{"compound": "Zr2Se3", "space_group": "C2/m", "method": "r²SCAN+rVV10", "heat of formation [eV atom⁻¹]": -1.59}
{"compound": "Ni4Sc3Ge4", "space_group": "Immm", "method": "DFT (r2SCAN)", "heat of formation [eV atom⁻¹]": -0.77}
{"compound": "Gd2Ba3O7", "space_group": "I4/mmm", "method": "DFT (r2SCAN)", "heat of formation [eV atom⁻¹]": -2.91}
{"compound": "In2Bi5O12", "space_group": "C2/m", "method": "r²SCAN+rVV10", "heat of formation [eV atom⁻¹]": -1.34}
{"compound": "ThCo2Ni3", "space_group": "Cmmm", "method": "DFT (r2SCAN)", "heat of formation [eV atom⁻¹]": -0.24}
{"compound": "Ni2Mn", "space_group": "P4/mmm", "method": "DFT (r2SCAN)", "heat of formation [eV atom⁻¹]": -0.21}
{"compound": "LiCuTe", "space_group": "P4/nmm", "method": "DFT (r2SCAN)", "heat of formation [eV atom⁻¹]": -0.53}
{"compound": "Cu9Mn3Sc2As7", "space_group": "P-6", "method": "DFT (r2SCAN)", "heat of formation [eV atom⁻¹]": -0.38}